{"compound": "BaCuF6", "space_group": "R-3m, #166", "method": "PBEsol", "density of states within about 0.4 eV of the Fermi energy [states/eV per atom]": 0.389, "spin polarization near EF [%]": 65.18, "maximum local spin moment [μB]": 0.508}
{"compound": "Zr3GaO (100) surface", "space_group": "Cmcm, #63", "system": "5.2 Å thick", "method": "HSE06", "density of states within about 0.2 eV of the Fermi energy [states/eV per atom]": 0.693}
{"compound": "Co4InSe8", "space_group": "F-43m, #216", "system": "Bi replacing In (Bi(In)), 1 of 4 replaced", "method": "HISS", "density of states within about 0.4 eV of the Fermi energy [states/eV per atom]": 0.234}
{"compound": "NbIr5Ga4", "space_group": "P4/mmm", "system": "(110) surface, 4.2 Å film", "method": "SevenNet-l3i5 (machine-learned potential)", "surface formation energy [J m⁻²]": 1.5}